Computed values

Formula	System	Functional	Remark	Initial-state O 1s core-level binding energy shift relative to the O average in the defect-free film [eV]	Initial-state O 1s core-level shift (CLS) from the same atom's binding energy in the pristine structure [eV]
amorphous InGaZnO4	O atom (bonded to 2 In, 1 Ga and 1 Zn; 3.60 Å from the defect) at an O vacancy holding one H (charge -1; as H on metal; the missing O was bonded to 1 In, 1 Ga and 1 Zn; nearest metals In at 1.8 Å, Zn at 1.9 Å, Ga at 2.1 Å, In at 2.7 Å and In at 3.5 Å)	DFT-r2SCAN	not checked against measurements; a learned potential made the glass; it may ionize in a larger cell; metals trap two of the electrons, and in HSE06 such forms are almost never as stable as charge +1; without the cell's charged background, about 0.2 eV higher per unit of positive charge; with the core hole its sign may differ	0.58	0.10